Within PBE, Cu₄SiCS₆ (C2) (remark: doubtful) is found to have a mean electron mass of 0.96 m_e.
Na3SbTe4 (Pm-3m) was studied in PET-OMat-S (machine-learned potential), where its elastic constant C11 equals 80.23 GPa, its elastic constant C12 equals 2.65 GPa and its elastic constant C44 equals -3.59 GPa.
Within PBEsol, a two-dimensional structure of FeCl₂ is found to have a density of states within about 0.2 eV of the Fermi level of 0.840 states/eV per atom, a spin polarisation near the Fermi level of -100 % and a largest spin moment on one atom of 3.538 μB.
Within LDA, FeCoNi₂ (Pmm2) is found to have a density of states within about 0.2 eV of the Fermi level of 1.101 states/eV per atom, a mean Fermi velocity of 2.503 10⁵ m/s, a spin polarisation near the Fermi level of -65.42 % and a largest spin moment on one atom of 2.569 μB.
Cu5CoSn2 (Pmm2) (at 5 GPa) was studied in PET-MAD-S 1.6 (machine-learned potential), where its volume equals 13.1 Å³/atom.
Within PBE, MnI₂ (C2/m) (+0.8% uniaxial strain along [010]) is found to have a largest spin moment on one atom of 4.225 μB. Experimentally, unstrained MnI2 (trigonal, P-3m1) has an ordered moment of 4.6 μB (for Mn, 1.3 K).
Ti2SiGe (Pmma) was studied in PET-MAD-S 1.6 (machine-learned potential) (remark: doubtful: it relaxed to a cell whose proportions differ from the given one's by over 8%), where its lowest optical phonon at the zone centre (negative if imaginary) equals 86.46 cm⁻¹.
Within PBEsol, Hf₅ZrN₆ (P6̄m2) is found to have a density of states within about 0.4 eV of the Fermi level of 0.245 states/eV per atom.
CoNi₂Pd (P2/m) was studied in LDA, where its net moment equals 0.84 μB/atom.
Within PBEsol, Zn2SeTe (R3m) (-2% biaxial strain in the (0001) plane) is found to have a volume of 24.3 Å³/atom.
BaB₂ZrO₆ (R3̄) (-3% biaxial strain in the (0001) plane) was studied in PBEsol, where its calculated band gap equals 4.69 eV.
W2B (I4/mcm) was studied in PBE, where its density of states within about 0.2 eV of the Fermi level equals 0.581 states/eV per atom.